Calculated properties

[HSE] 6H-ZnS (space group P6₃mc, No. 186), -1.5% uniaxial strain along [11-20] (remark: doubtful: the cell may not be fully relaxed): calculated smallest direct gap = 3.302 eV, energy relative to the unstrained cell = 1.737 meV/atom, uniaxial stress, positive in tension = -1.438 GPa; vs experiment: unstrained ZnS (6H, P63mc): band gap = 3.84 eV
[HSE06+D3(BJ)] H₅PCl₂ (space group Imm2, No. 44): calculated smallest direct gap = 6.674 eV